Co2K3Se3F in Amm2, orthorhombic by r²SCAN+rVV10 (remark: the magnetic order is undecided) -> maximum magnetic moment on an individual atom 2.14 Bohr magnetons, magnetisation μ0M 0.00 T
AuNi3N in Pm-3m, cubic by OFR2 -> volume per atom 10.9 Å3/atom
MoTa5Te4 in Cmmm, orthorhombic by DFT-LDA -> density ρ 11.87 g cm⁻³, formation energy with respect to competing phases 67 meV per atom, Fermi-level density of states 0.48 per eV per atom
V3Mg4AgO12 in I-42d, tetragonal by r2SCAN meta-GGA -> ΔHf -2.64 eV atom⁻¹
Ti6Ni17Ge4Si3 in I4/mmm by r2SCAN meta-GGA -> volume per atom 12.1 Å3/atom
Cu6PtO8 in P-1 by r2SCAN meta-GGA -> theoretical Eg (direct) 0.91 eV
Be2Zn2HgS5 in Cmc2_1, orthorhombic by r²SCAN+rVV10 -> total magnetic moment per atom 0.00 μ_B/atom
Ni7TaP2(116) surface in I4/mmm, tetragonal, non-spin-polarized by r2SCAN meta-GGA -> E_vac − EF 4.95 eV